Calculated properties

Me2NNH2 adsorbed on bare Cu(111), coverage 1.14 per nm², intact by vdW-DF2 => min. d(N–Cu), adsorbate N to surface Cu 2.40 Å